Computed values

| crystal | space group | functional | electron effective mass m* [m_e] |
|---|---|---|---|
| LiIBr2 | No. 166 | DFT (r2SCAN) | 0.37 |
| Mg2HgS2Se | No. 160 | DFT (r2SCAN) | 0.16 |
| ordered Ga0.125Al0.875Sb | No. 156 | DFT (r2SCAN) | 0.12 |
| BaKOH | No. 129 | DFT (r2SCAN) | 0.60 |